Within HSE06, the V(P)-Si(Ga) complex in zinc-blende gallium monophosphide in F-43m, no. 216 (charge -1, spin 1/2, about C1 symmetry, nucleus: P with 4 Ga at 2.35 to 2.39 Å, 2.39 Å from the atom with the most spin) (remark: a lower, rearranged state exists; the isotropic part lacks core polarization) is found to have a ³¹P Fermi contact hyperfine constant of 129 MHz and a ³¹P anisotropic hyperfine coupling constant b (A∥ = a + 2b) of 15.9 MHz.
Ga(P) in ZB indium monophosphide (charge -1, spin 1/2, about C1 symmetry, nucleus: P with 4 In at 2.55 to 2.62 Å, 4.09 Å from the atom with the most spin) was studied in DD-PBE0 on HSE06 geometries (remark: the isotropic part lacks core polarization), where its ³¹P Fermi contact hyperfine constant equals 72.2 MHz and its ³¹P anisotropic hyperfine coupling constant b (A∥ = a + 2b) equals 18.2 MHz.